PbSnSTe in Cm was studied in hybrid DFT (HSE06), where its shortest interatomic contact equals 2.612 Å.
Within DFT (PBEsol), Ag5F3Br2 in C2/m is found to have a shortest interatomic contact of 2.354 Å.
Pb2Ti3O8 in C2/m was studied in hybrid DFT (HSE06), where its shortest interatomic contact equals 1.926 Å.
Zn$_{4}$Pd$_{3}$Mg$_{2}$ in C2/m, monoclinic was studied in DFT (r2SCAN), where its shortest interatomic contact equals 2.591 Å.
Al$_{2}$Pd$_{8}$Sb in C2/m, monoclinic was studied in DFT (r2SCAN), where its shortest interatomic contact equals 2.471 Å.
MoTiSi$_{4}$ in C2/m, monoclinic was studied in DFT (r2SCAN), where its shortest interatomic contact equals 2.386 Å.
HfTl$_{2}$Br$_{2}$I$_{4}$ in C2/m, monoclinic was studied in hybrid DFT (HSE06), where its shortest interatomic contact equals 2.572 Å.
Within DFT (r2SCAN), Pd$_{3}$Mg$_{2}$As$_{2}$ in C2/m, monoclinic is found to have a shortest interatomic contact of 2.475 Å.
FeMn$_{2}$ in C2/m, monoclinic was studied in DFT (PBEsol), where its shortest interatomic contact equals 2.360 Å.
Ti$_{2}$Se in C2/m, monoclinic was studied in DFT (r2SCAN), where its shortest interatomic contact equals 2.565 Å.
Within DFT (r2SCAN), Bi2InS4Cl in C2/m is found to have a shortest interatomic contact of 2.583 Å.
Within hybrid DFT (HSE06), GaAlSSe2 in Cc is found to have a shortest interatomic contact of 2.192 Å.